Within r²SCAN, SrInGaO4 (Imma) is found to have a ΔHf of -2.2 eV per atom. Within SOGGA, Rh2Ge (Pnma) (remark: doubtful: it includes the strain energy of another functional's geometry) is found to have a ΔHf of -0.5 eV per atom. Sc8AlInSe2S4 (C2/m) was studied in r²SCAN, where its ΔHf equals -1.6 eV per atom. Within r2SCAN-L, Ti3TaNb3C7 (R3m) (remark: doubtful: it includes the strain energy of another functional's geometry) is found to have a ΔHf of -0.8 eV per atom.